Computed values

CN3Nb2W2 (Pm), Mo_W center (next to 2 C and 4 N), 1 out of 6 / PET-OMat-S (machine-learned potential) / substitution energy: -0.20 eV
FeB-type HfSi(001) surface, film 7.8 angstroms in thickness / LDA / avg. NN distance r_NN: 2.517 Å / height difference between the highest and lowest nuclei in the film: 6.721 Å / smallest interatomic separation: 2.393 Å
HfNb5N6 (P-6m2) / WC / formation energy per atom: -1.40 eV per atom
MgCd2SeTe2 (P3m1), Bi substituting for Te (next to 4 Cd), 1 in 8 / PBEsol (remark: doubtful: the moment doesn't fit the electron count, so bands are partly filled on this k-mesh) / computed max. energy gap near E_F: 0.268 eV / computed energy gap between occupied and unoccupied states: 0.000 eV
BaF4Sn (P4/nmm) / PBE+D3(BJ) / m_e*: 0.64 m0
AgTi2 (I4/mmm) / LDA / cell length a: 2.852 Å / unit-cell edge length c: 11.81 Å / ρ_calc: 7.038 g cm⁻³ / avg. NN distance r_NN: 2.777 Å / smallest interatomic separation: 2.739 Å; vs measured: a = 2.95 Å (MoSi2 type (C11b))
IrLaSi3(100) surface (I4mm), film 4.3 angstroms in thickness / PBEsol / avg. NN distance r_NN: 2.524 Å / height difference between the highest and lowest nuclei in the film: 2.366 Å / smallest interatomic separation: 2.375 Å
L12 Cu3Pt(111) surface, film 8.6 angstroms in thickness / PBE / mean density of states in a window of roughly ±0.2 eV centred on E_F: 0.367 states/eV per atom
InSbSeTe2 (R3m) / r²SCAN+D3(BJ) / cell length a: 4.184 Å / unit-cell edge length c: 29.82 Å / ρ_calc: 6.290 g cm⁻³ / avg. NN distance r_NN: 2.919 Å / average interlayer distance d: 9.941 Å
PtSeTe (Cm), S_Se center (site 2 of 3), 1 out of 9 / rev-vdW-DF2 (remark: doubtful: it includes the strain energy of another functional's geometry) / substitution energy: -0.07 eV
Al5PtW2 (P4/mmm) / PBEsol / cell length a: 3.837 Å / unit-cell edge length c: 8.168 Å
AlLa2O6Y (R-3) / PBE / low-frequency dielectric constant: 32.9